Simulation summary

GGA-PBEsol predicts that tetragonal P42/nmc HfO2 with Sc and V substituting 6.25% and 6.25% of the cations, respectively (stress-free, one quasi-random Hf28Sc2V2O64 cell) (remark: not checked against measurements; the tetragonal cell is distorted, and is tetragonal only on average) has a computed electronic band gap (counting any defect levels) of 2.41 eV.

rev-vdW-DF2 predicts that cyclo[CCCCHCHCH] adsorbed on Si-terminated tetragonal WSi2(112) precovered with 14.5 Si per nm² (1.24 nm² cell) (remark: the surface itself rearranges; the layer rearranges into a lower form than its reference; the search may have missed a lower arrangement of the layer) has a minimum bond length from adsorbed-species carbon to surface silicon of 1.88 Å, a longest carbon-carbon bond length in the adsorbate of 1.42 Å and a C–H bond distance in the adsorbate of 1.09 Å.

ωB97M-V//ωB97X-D3(BJ) predicts that the gas-phase reaction SiBr4 + H2O2 → SiBr3OOH + HBr has a ratio of the Eckart tunneling-corrected to the uncorrected rate constant for the highest TS at 100 °C of 1.1, a ratio of the Eckart tunneling-corrected to the uncorrected rate constant for the highest TS at 200 °C of 1.1, a ratio of the Eckart tunneling-corrected to the uncorrected rate constant for the highest TS at 300 °C of 1 and a ratio of the Eckart tunneling-corrected to the uncorrected rate constant for the highest TS at 400 °C of 1.

HSE06 predicts that the (Li_Be–Li_Be) defect complex in wurtzite beryllium oxide (in its lowest form at each charge) (remark: not checked against measurements) has a (0/+1) level relative to the valence band maximum of 0.25 eV, a pressure coefficient of ε(+1/0) − EV of -4 meV/GPa and a linear pressure coefficient of E_CBM − ε(+1/0) of 54 meV/GPa.

RPBE on rescaled rev-vdW-DF2 geometries predicts that a layer of atomic N on the Si-terminated hexagonal MoSi2(10-11) surface (5.6 N atoms/nm²) (remark: the same calculation in rev-vdW-DF2 missed its lab check on pure metals; the layer reconstructs the surface, and other reconstructions may be lower; metastable, as a structure with another adatom moved lies lower) has an average binding energy per N with μ_N = E(NH3, g) − (3/2) E(H2, g), negative if exothermic of 0.55 eV.

rev-vdW-DF2 predicts that an ordered monolayer of the thiol C7H8S (R-SH → RS* + ½ H2, R = benzyl) on (111) face of bare aluminum (4.15 molecules per nm², 2 per cell) (remark: this kind of calculation missed its lab check; such changes were mostly too negative; a thicker slab binds a little more weakly) has an overlayer-induced change in work function ΔW of -0.75 eV.

r²SCAN gives a Ga atom (bonded to 6 O; to 5 O without the defect; 2.57 Å from the defect) at interstitial H (charge -1; as a hydroxyl; nearest metals Ga at 2.6 Å, In at 2.7 Å, Ga at 2.8 Å, Ga at 3.1 Å and Ga at 3.2 Å) in amorphous In-Ga mixed oxide with a molar In-to-Ga ratio of 1:5 (remark: not checked against measurements; a learned potential made the glass; metals trap two of the electrons, and in HSE06 such forms are almost never as stable as charge +1; includes a lasting rearrangement of the glass; without the cell's charged background, about 0.2 eV higher per unit of positive charge; with the core hole its sign may differ) an initial-state contribution to the Ga 1s binding energy shift from the average over Ga atoms in the defect-free film of -0.07 eV and an initial-state Ga 1s core-level binding energy shift relative to the same atom in the defect-free structure of -0.01 eV.

RPBE gives Mg substituting for Co at the coincidence interface of Si-terminated CoSi2(111) with N-terminated WC-type TaN(0001) (one solute atom per 0.86 nm², matched at 7:12 surface cells, rotated by 10.9°, TaN strained by -2.2% and -2.2%) (remark: not checked against measurements; an idealized interface, with no sites tried inside the TaN; may depend strongly on the coverage; a lower structure may exist; the clean interface may be only metastable; the solute relaxes over 1 Å off that site) a segregation energy from its most stable form, off the lattice sites beside an empty Co site, in bulk CoSi2 (negative if bound) (most stable site) of -3.30 eV.